According to HSE06 hybrid DFT, oxygen interstitial close to the amorphous HfO2/amorphous In3GaZn2O8 interface (1.4 Å from interface 2 inside amorphous HfO2, coordinated by 2 Hf + 1 O in the 0 charge state and by 2 Hf + 1 Zn in the -2 state) (remark: one site in one model; shallow levels aren't counted; the defect moves or rebonds away from this site) has a stable defect charge at EF − EV = 0, with EV that of a-In3GaZn2O8 of 0.00 e and an equilibrium defect charge in the n-type limit, EF = EC of amorphous In3GaZn2O8 of -2 e.